Calculated properties

GAM gives RuNi3Pt2 (P3m1) (at the lattice parameters of RuNi3Cu2) a density of states within about 0.2 eV of the Fermi level of 1.397 states/eV per atom, a spin polarisation near the Fermi level of -48.27 % and a largest spin moment on one atom of 0.706 μB. PET-OMat-S (machine-learned potential) predicts that W4CoAl3 (Cm) (remark: without LO-TO splitting) has a highest zone-center phonon frequency of 358 cm⁻¹. GGA-PBEsol gives TiCo4Ge3 (I4/mmm) (+2.4% equibiaxial strain in (001)) a density of states within about 0.2 eV of the Fermi level of 0.858 states/eV per atom, a spin polarisation near the Fermi level of -41.08 %, a largest spin moment on one atom of 0.683 μB, an energy relative to the unstrained cell of 9.414 meV/atom and a mean in-plane stress, positive in tension of 5.490 GPa. HSE gives ZrCu4Zn (F-43m) a volume of 13.9 Å³ per atom. HISS predicts that CrB-type YGe (Cmcm) has a volume of 22.5 Å³ per atom. r²SCAN gives PbHgS2 (P4/mmm) (at the lattice parameters of PbCdS2) a density of states within about 0.2 eV of the Fermi level of 0.205 states/eV per atom and a mean Fermi velocity of 7.271 10⁵ m/s. GGA-PBEsol gives InAu2Sb (P21/m) (ordered P21/m structure with 60% unlike-atom pairs) a density of states within about 0.4 eV of the Fermi level of 0.408 states/eV per atom. r²SCAN predicts that ScIrCo2 (P4/mmm) (at the lattice parameters of ScIrRh2) has a net magnetic moment of 0.91 μB per atom. r²SCAN predicts that BaCa3Te4 (Cmmm) has a bulk modulus of 37 GPa. r²SCAN predicts that Rh4CuAl5 (P4/mmm) (+2.4% biaxial strain in the (001) plane) has a volume of 13.5 Å³ per atom. r²SCAN predicts that Cs2RbRhO6 (Fm-3m) (+2% equibiaxial strain in (001)) has an energy relative to the unstrained cell of 3.787 meV/atom and a mean in-plane stress, positive in tension of 1.635 GPa. BLYP gives Ga3AsTe3 (R3m) a density of states within about 0.2 eV of the Fermi level of 0.267 states/eV per atom. GGA-PBEsol predicts that YMnCoGe2 (I-4m2) has a net magnetic moment of 0.48 μB per atom. LDA gives Sc4CoCu2Ga (R-3m) a density of states within about 0.2 eV of the Fermi level of 0.644 states/eV per atom. GGA-PBEsol gives PbMgS2 (P3m1) a hole mass (harmonic mean over directions) of 0.627 m_e. r²SCAN predicts that Ti7W5 (Cmmm) (-3% equibiaxial strain in (001)) has a lattice constant a of 6.243 Å, a lattice constant b of 18.56 Å, a lattice constant c of 3.299 Å, a density of 10.90 g/cm³, a mean distance to the nearest neighbour of 2.708 Å and a shortest distance from Ti to its first shell of neighbours of 2.675 Å.